Computed values

| crystal | symmetry | case | functional | remark | ⁸⁹Y Fermi contact coupling a$_{iso}$ [MHz] | A$_{dip}$(⁸⁹Y) (A∥ = A$_{iso}$ + 2A_dip) [MHz] |
|---|---|---|---|---|---|---|
| cubic Y2O3 | Ia-3 | Ca on Y's site next to Hf on Y's site, charge +1, spin 1/2, on the Y site with 6 O at a mean 2.28 Å and the Y site with 6 O at a mean 2.28 Å, about C1 symmetry, nucleus: Y with 6 O at 2.17 to 2.53 Å, 2.53 Å from the atom with the most spin | HSE06 hybrid DFT | the isotropic part lacks core polarization | 8.54 | -2.08 |
| HfO2 | Pca21 | Y on Hf's site next to interstitial H, charge +1, spin 1/2, about C1 symmetry, nucleus: Y with 8 O at 2.14 to 3.06 Å and 1 H at 2.75 Å, part of the defect, 2.39 Å from the atom with the most spin | DD-PBE0 on HSE06 geometries | the electron may be partly the host's own; the isotropic part lacks core polarization | 1.21 | -0.55 |
| wurtzite AlN | P63mc | B on Al's site next to Y on Al's site, charge -1, spin 1/2, about Cs symmetry, nucleus: Y with 5 N at 2.16 to 2.62 Å, part of the defect, 3.17 Å from the atom with the most spin | r²SCAN on HSE06 geometries | the isotropic part lacks core polarization | -17.5 | -0.67 |
| hexagonal La$_{2}$O$_{3}$ | - | germanium–yttrium complex (GeLa–YLa), charge 0, spin 1/2, about Cs symmetry, nucleus: Y with 7 O at 2.24 to 2.55 Å, part of the defect, 3.41 Å from the atom with the most spin | r²SCAN on HSE06 geometries | this charge is never the stable one; the isotropic part lacks core polarization | -2.12 | -0.11 |